Computed values

Calculations on Mg5Mn2Fe3H20 (R3, No. 146) with r2SCAN meta-GGA yield a V/N of 7 Å³/atom.